r²SCAN+rVV10 predicts that cesium dodecachloro-closo-dodecaborate [Fm-3] has a Cl quadrupolar asymmetry parameter η_Q of 0.11, a magnitude of e²qQ/h at the Cl site of 46.5 MHz and a highest zero-field quadrupole resonance frequency of the Cl nuclei of 23.3 MHz. r²SCAN+rVV10 predicts that Ta2NbSe6 [C2/m] has an ε_2^inter(0.5 eV) of 14, an ε_2^inter(0.75 eV) of 14, an ε_2^inter(1 eV) of 17, an ε_2^inter(1.25 eV) of 12, an ε_2^inter(1.5 eV) of 12 and an ε_2^inter(2 eV) of 11. r2SCAN meta-GGA gives BaMg2F8 [C2/m] a ρ_calc of 4.19 g/cm^3. r2SCAN meta-GGA predicts that YbAg3Al2 [Cmmm] has a main component V_zz of the EFG tensor at Al of 0.77 ×10²¹ V/m², an Al quadrupolar asymmetry parameter η_Q of 0.87, a magnitude of e²qQ/h at the Al site of 2.74 MHz and a highest zero-field quadrupole resonance frequency of the Al nuclei of 0.740 MHz. r2SCAN meta-GGA predicts that La3Ag4Al4 [Immm] has a real part of the relative permittivity at 633 nm of -2.6 and an ε″(633 nm) of 11. r²SCAN+rVV10 predicts that C4H5ErN2O7S [P21/c] has an average Bader charge of Er of 2.32 e, an average Bader charge of C of 0.93 e, an average Bader charge of O of -1.37 e, an average Bader charge of N of -1.33 e, an average Bader charge of H of 0.42 e and an average Bader charge of S of 4.09 e. r2SCAN meta-GGA predicts that GaHfSe [P4/nmm] has a CIELAB lightness L* of 67, a CIELAB a* of 6, a CIE b* of 2 and a chroma C* of 6. r²SCAN+rVV10 gives Tl2H2Se [C2/m] an energy above the ground-state hull of 65 meV/atom, a cohesive energy of 2.61 eV per atom, a ρ_calc of 5.75 g/cm^3 and a spin-orbit-corrected formation energy per atom of -0.151 eV per atom.